First-principles data

Task: estimate the harmonic transition-state theory on RPBE//rev-vdW-DF2 result for *N2H4 → *NH2NH + *H on Ir(211) predosed with fluorine to 12.8 atoms nm⁻² (surface cell area 1.09 nm²).
Answer: 300 °C reverse rate constant per site at unit coverages, log10(k/s⁻¹) 3.9